| crystal | symmetry | experiment | theory | remark | result |
|---|---|---|---|---|---|
| ZrMg2Br6 | P-3m1, no. 164 | - | r2SCAN+rVV10 | the magnetic order is undecided | highest magnetic moment on any atom 0.42 μ_B; magnetic polarization J 0.00 T; absolute DOS spin polarization at EF 0.0 %; min(E_non-FM) − EFM -5 meV per magnetic atom |
| Li2Cr3OsO8 | R-3m | - | r2SCAN | - | highest magnetic moment on any atom 2.35 μ_B; magnetic polarization J 0.00 T; min(E_non-FM) − EFM -78 meV per magnetic atom |
| LiV2OF7 | Imm2 | - | r2SCAN+U | the magnetic order is undecided | highest magnetic moment on any atom 0.78 μ_B; magnetic polarization J 0.18 T; min(E_non-FM) − EFM 0.0 meV per magnetic atom |
| AlMnBeO4 | Pnma, no. 62 | - | r2SCAN+U | - | highest magnetic moment on any atom 3.29 μ_B; magnetic polarization J 0.00 T; min(E_non-FM) − EFM -50.6 meV per magnetic atom |
| FeSb2 | Pnnm | - | PBE | - | highest magnetic moment on any atom 0.79 μ_B; magnetic polarization J 0.00 T; absolute DOS spin polarization at EF 0.0 %; min(E_non-FM) − EFM -9 meV per magnetic atom |
| FeKTeO6 | P312, no. 149 | - | r2SCAN+rVV10 | - | highest magnetic moment on any atom 2.32 μ_B; magnetic polarization J 0.00 T; min(E_non-FM) − EFM -8 meV per magnetic atom |
| cobalt orthogermanate | Imma, no. 74 | Co2GeO4 (cubic, Fd-3m): ordered moment 3.2 μB (for Co, 4.2 K) | r2SCAN+U | the magnetic order is undecided | highest magnetic moment on any atom 2.59 μ_B; magnetic polarization J 0.99 T; min(E_non-FM) − EFM 0.0 meV per magnetic atom |
| InCo4Mn2Sb | P4/mmm, no. 123 | - | PBE | - | highest magnetic moment on any atom 3.22 μ_B; magnetic polarization J 1.09 T; absolute DOS spin polarization at EF 75 %; min(E_non-FM) − EFM 121 meV per magnetic atom |
| CrSe2O6 | P-3, no. 147 | - | r2SCAN | - | highest magnetic moment on any atom 1.70 μ_B; magnetic polarization J 0.00 T; min(E_non-FM) − EFM -1 meV per magnetic atom |
| Co2SrH6 | P4/mmm, no. 123 | - | r2SCAN | - | highest magnetic moment on any atom 0.90 μ_B; magnetic polarization J 0.28 T; absolute DOS spin polarization at EF 100 %; min(E_non-FM) − EFM 28 meV per magnetic atom |
| ZrU4N5 | I4/m, no. 87 | - | r2SCAN | the magnetic order is undecided | highest magnetic moment on any atom 1.41 μ_B; magnetic polarization J 0.00 T; absolute DOS spin polarization at EF 0.0 %; min(E_non-FM) − EFM -2 meV per magnetic atom |
| AgNaCs2F6 | Fm-3m, no. 225 | - | r2SCAN | - | highest magnetic moment on any atom 0.95 μ_B; magnetic polarization J 0.00 T; min(E_non-FM) − EFM -5 meV per magnetic atom |